Simulation summary

According to DFT-r2SCAN, PdKRbTeO5 (P-1) has a density of 4.16 g/cc, an energy relative to competing phases of -13 meV atom⁻¹ and an energy of cohesion of 3.81 eV atom⁻¹.
At the DFT-r2SCAN level, LuHf2Pt3Sn2Bi (Imm2) shows a density of 12.99 g/cc and an energy of cohesion of 5.83 eV atom⁻¹.
According to DFT-r2SCAN, Hg3Ga2S6 (P21) has a density of 5.94 g/cc and an energy relative to competing phases of 27 meV atom⁻¹.
At the DFT-r2SCAN level, Hf6Ge4Si4SbTe (Pmm2) shows a density of 9.70 g/cc, an energy relative to competing phases of 39 meV atom⁻¹, an energy of cohesion of 5.45 eV atom⁻¹ and an electronic density of states at the Fermi level N(EF) of 0.26 per eV per atom.
At the DFT-r2SCAN level, Ni7Pd3 (C2/m) shows a density of 10.11 g/cc, an energy relative to competing phases of 47 meV atom⁻¹, an energy of cohesion of 4.45 eV atom⁻¹ and an electronic density of states at the Fermi level N(EF) of 1.15 per eV per atom.
At the DFT-r2SCAN level, HfGeO4 (I41md) shows a density of 7.94 g/cc, an energy relative to competing phases of 136 meV atom⁻¹ and an energy of cohesion of 6.29 eV atom⁻¹.
At the r2SCAN+rVV10 level, ScTe2 (Immm) shows a density of 6.15 g/cc, an energy relative to competing phases of 56 meV atom⁻¹, an energy of cohesion of 4.22 eV atom⁻¹ and an electronic density of states at the Fermi level N(EF) of 0.28 per eV per atom.
At the DFT-PBEsol level, NaTa2In (P4/nmm) shows a density of 9.47 g/cc, an energy relative to competing phases of 145 meV atom⁻¹ and an electronic density of states at the Fermi level N(EF) of 0.64 per eV per atom.
At the DFT-r2SCAN level, Ga2Nd2SrO7 (P21/c) shows a density of 5.60 g/cc and an energy relative to competing phases of 69 meV atom⁻¹.
According to DFT-r2SCAN, BiSbO3 (P21) has a density of 7.13 g/cc and an energy of cohesion of 4.02 eV atom⁻¹.
According to r2SCAN+rVV10, CuRbTe (P63/mmc) has a density of 5.07 g/cc, an energy relative to competing phases of 11 meV atom⁻¹ and an energy of cohesion of 3.17 eV atom⁻¹.
At the DFT-r2SCAN level, VDyO4 (I41/a) shows a density of 6.54 g/cc and an energy relative to competing phases of 22 meV atom⁻¹.
At the r2SCAN+rVV10 level, (CH4)3(S6) (R3) shows a density of 1.42 g/cc, an energy relative to competing phases of 20 meV atom⁻¹ and an energy of cohesion of 3.48 eV atom⁻¹.
At the HSEsol level, Be7Cu16PbSrSi7Te32 (P-42m) shows a density of 5.74 g/cc and an energy relative to competing phases of 50 meV atom⁻¹.
At the DFT-r2SCAN level, Th3YCa2Sb6 (C2/m) shows a density of 6.86 g/cc, an energy relative to competing phases of 2 meV atom⁻¹, an energy of cohesion of 4.69 eV atom⁻¹ and an electronic density of states at the Fermi level N(EF) of 0.24 per eV per atom.
At the DFT-PBEsol level, Cr16SiB15 (Amm2) shows a density of 6.33 g/cc and an electronic density of states at the Fermi level N(EF) of 0.67 per eV per atom.
At the r2SCAN+rVV10 level, AuMgTe2 (P-3m1) shows a density of 6.66 g/cc, an energy relative to competing phases of 232 meV atom⁻¹, an energy of cohesion of 2.98 eV atom⁻¹ and an electronic density of states at the Fermi level N(EF) of 0.54 per eV per atom.
At the DFT-r2SCAN level, PtLa2Ge (P21/m) shows a density of 8.46 g/cc, an energy relative to competing phases of 36 meV atom⁻¹, an energy of cohesion of 5.45 eV atom⁻¹ and an electronic density of states at the Fermi level N(EF) of 0.31 per eV per atom.
In experiments on HfS2 (P-3m1), the density is 6.03 g/cm³. At the r2SCAN+D4 level, HfS2 (Fd-3m) shows a density of 5.88 g/cc and an energy relative to competing phases of 9 meV atom⁻¹.
At the r2SCAN+rVV10 level, Y4In2Se7 (C2/m) shows a density of 5.15 g/cc, an energy relative to competing phases of 20 meV atom⁻¹ and an energy of cohesion of 4.96 eV atom⁻¹.
According to r2SCAN+rVV10, Pt2Ra4Se (R-3m) has a density of 7.89 g/cc, an energy of cohesion of 4.13 eV atom⁻¹ and an electronic density of states at the Fermi level N(EF) of 0.244 per eV per atom.
As measured, CoSi2 (Fm-3m) has a density of 4.95 g/cm³ (cubic) and a cohesive energy of 341.1 kcal/mol (latent heat of sublimation). At the DFT-r2SCAN level, fluorite-type CoSi2 (Fm-3m) shows a density of 5.10 g/cc, an energy relative to competing phases of -81 meV atom⁻¹, an energy of cohesion of 5.08 eV atom⁻¹ and an electronic density of states at the Fermi level N(EF) of 0.32 per eV per atom.
At the r2SCAN+rVV10 level, SiH2P2O8 (P1) shows a density of 2.66 g/cc, an energy relative to competing phases of -7 meV atom⁻¹ and an energy of cohesion of 5.26 eV atom⁻¹.
According to r2SCAN+rVV10, W2ScRbO8 (P2/c) has a density of 6.40 g/cc, an energy relative to competing phases of 31 meV atom⁻¹ and an energy of cohesion of 6.44 eV atom⁻¹.
At the DFT-r2SCAN level, TiInCuS3 (Cmcm) shows a density of 4.64 g/cc, an energy relative to competing phases of 95 meV atom⁻¹ and an energy of cohesion of 4.24 eV atom⁻¹.
At the DFT-r2SCAN level, Cu5Sb2 (Ibam) shows a density of 8.74 g/cc, an energy relative to competing phases of 93 meV atom⁻¹, an energy of cohesion of 3.41 eV atom⁻¹ and an electronic density of states at the Fermi level N(EF) of 0.30 per eV per atom.
At the r2SCAN+rVV10 level, ZrIn3Sc2CuNa4S12 (C2/m) shows a density of 3.76 g/cc, an energy relative to competing phases of 27 meV atom⁻¹ and an energy of cohesion of 4.37 eV atom⁻¹.
According to r2SCAN+rVV10, Hg22Mg8AgGdTe32 (P-42m) has a density of 6.72 g/cc, an energy relative to competing phases of 33 meV atom⁻¹ and an energy of cohesion of 2.25 eV atom⁻¹.
At the DFT-r2SCAN level, Ta4Zr3Ba8O24 (Cmmm) shows a density of 7.16 g/cc, an energy relative to competing phases of 17 meV atom⁻¹ and an energy of cohesion of 6.83 eV atom⁻¹.
As measured, TaBO4 (behierite, I41/amd) has a density of 7.86 g/cm³. According to DFT-r2SCAN, TaBO4 (I41/a) has a density of 8.71 g/cc, an energy relative to competing phases of 208 meV atom⁻¹ and an energy of cohesion of 6.93 eV atom⁻¹.
At the DFT-r2SCAN level, TlInP2 (R3m) shows a density of 5.94 g/cc, an energy relative to competing phases of 103 meV atom⁻¹ and an energy of cohesion of 2.93 eV atom⁻¹.
According to r2SCAN+U, WCuYO6 (Pna21) has a density of 7.01 g/cc and an energy relative to competing phases of 30 meV atom⁻¹.